melt-quenched amorphous InGaZnO4 (quench rate 3 K/ps), Zn atom (bonded to 4 O; 2.49 Å from the defect) at an O vacancy holding two H (charge +2; as one H on metal and a hydroxyl; the missing O was bonded to 2 In and 2 Zn; nearest metals In at 2.1 Å, In at 2.1 Å, Zn at 2.2 Å, Zn at 2.5 Å and Ga at 3.4 Å) by DFT (r2SCAN) (remark: not checked against measurements; a learned potential made the glass; without the cell's charged background, about 0.2 eV higher per unit of positive charge; with the core hole its sign may differ) -> initial-state contribution to the Zn 1s binding energy shift from the average over Zn atoms in the defect-free film 0.81 eV, Zn 1s binding energy shift without final-state effects, relative to the same atom in the absence of the defect 0.85 eV
non-crystalline Ga-Zn oxide of metal composition Ga:Zn = 2:1, Zn atom (neighbours O at 1.92, 1.98 and 2.08 Å; H at 1.75 Å; nearest metal Zn at 2.95 Å; 1.75 Å from the defect) at an O vacancy with one H 3.0 Å away (charge -1; as H on metal; the missing O was bonded to 2 Ga and 2 Zn; the metals nearest to the vacant site are Ga at 1.1 Å, Ga at 1.7 Å, Zn at 2.5 Å, Ga at 3.2 Å and Zn at 3.4 Å) by DFT (r2SCAN) (remark: not checked against measurements; a learned potential made the glass; metals trap two of the electrons; includes a lasting rearrangement of the glass; without the cell's charged background, about 0.2 eV higher per unit of positive charge; with the core hole its sign may differ) -> initial-state contribution to the Zn 1s binding energy shift from the average over Zn atoms in the defect-free film 0.37 eV, Zn 1s binding energy shift without final-state effects, relative to the same atom in the absence of the defect 0.00 eV
non-crystalline Ga-Zn oxide of metal composition Ga:Zn = 1:2, Zn atom (bonded to 4 O; 3.01 Å from the defect) at an O vacancy holding one H (charge -1; as H on metal; the missing O was bonded to 1 Ga and 3 Zn; nearest metals Zn at 1.7 Å, Ga at 1.9 Å, Zn at 1.9 Å, Zn at 2.0 Å and Zn at 3.5 Å) by DFT (r2SCAN) (remark: not checked against measurements; a learned potential made the glass; it may ionize in a larger cell; metals trap two of the electrons, and in HSE06 such forms are almost never as stable as charge +1; without the cell's charged background, about 0.2 eV higher per unit of positive charge; with the core hole its sign may differ) -> initial-state contribution to the Zn 1s binding energy shift from the average over Zn atoms in the defect-free film -0.41 eV, Zn 1s binding energy shift without final-state effects, relative to the same atom in the absence of the defect 0.01 eV
non-crystalline In-Zn oxide of metal composition In:Zn = 1:2, Zn atom (bonded to 4 O; 1.84 Å from the defect) at an O vacancy (charge +2; the missing O was bonded to 1 In and 3 Zn; nearest metals Zn at 1.8 Å, In at 2.5 Å, Zn at 2.5 Å, Zn at 2.6 Å and In at 3.3 Å) by DFT (r2SCAN) (remark: not checked against measurements; a learned potential made the glass; includes a lasting rearrangement of the glass; without the cell's charged background, about 0.2 eV higher per unit of positive charge; with the core hole its sign may differ) -> initial-state contribution to the Zn 1s binding energy shift from the average over Zn atoms in the defect-free film 0.76 eV, Zn 1s binding energy shift without final-state effects, relative to the same atom in the absence of the defect 0.54 eV